Calculated properties

* Mg<sub>2</sub>Pt<sub>4</sub>Pd<sub>2</sub>B, thin (101)-oriented layer, ~9 Å slab cut parallel to {111} of the cubic parent structure, with Ag occupying the outermost Mg sites: BEEF-vdW (remark: doubtful) electronic DOS in a window of about ±0.2 eV centered on the Fermi energy 0.578 states/eV per atom